GeSb2Te4, sheet, +1% uniaxial strain in its plane, at right angles to a shortest lattice vector, other dimensions held / r2SCAN (remark: doubtful) / VBM depth below vacuum 4.69 eV
Ag2CuIn in P-6m2, at 4 GPa / LDA (remark: doubtful) / mean density of states in a window of roughly ±0.2 eV centred on EF 0.222 states/eV per atom
wurtzite GaAs / PBE / calculated bandgap 0.17 eV [experiment: GaAs (zincblende, F-43m): band gap 1.43 eV]
Si₂Ge₂C in No. 8 / RPBE (remark: doubtful: it includes the strain energy of another functional's geometry) / ΔEf 0.33 eV per atom
B2 CoFe in No. 221, +2.4% uniaxial strain along [001], other dimensions held / PBE / mean NN distance 2.488 Å / shortest Fe–neighbor distance in the first coordination shell 2.488 Å / largest Fe–ligand distance in the first coordination shell 2.488 Å
HfVMo₂ in No. 10 / SevenNet-l3i5 (machine-learned potential) / ΔEf 0.04 eV per atom
FeTe, sheet / PBE / WF 4.27 eV
alpha-quartz SiO2 in P3221, +1% biaxial strain in the (0001) plane / PET-OMAD-S (machine-learned potential) / strain energy per atom 0.680 meV per atom / average in-plane stress (σxx + σyy)/2 (tensile > 0) 0.822 GPa
MgGeN₂ in No. 156, +3% biaxial strain in the (0001) plane / PBEsol / atomic volume 12.5 Å^3/atom
zinc-blende AlP in No. 216 / PET-OMat-S (machine-learned potential) / Vickers hardness predicted by an empirical model 7.207 GPa / polycrystalline longitudinal elastic wave velocity vl 7.952 km/s / polycrystalline transverse sound velocity 4.552 km/s / Debye temperature ΘD from the average sound velocity 546.7 K [experiment: microindentation hardness 5.5 GPa, Debye temperature 687 K (300 K)]
Ga₂AlN₃ in No. 156, +0.5% biaxial strain in the (0001) plane / PBE / orientationally averaged effective hole mass (harmonic average) 0.592 mₑ / strain energy per atom 0.747 meV per atom / average in-plane stress (σxx + σyy)/2 (tensile > 0) 2.125 GPa
SiGeN₂O in No. 4 / GLLB-SC / CBM effective mass 0.44 mₑ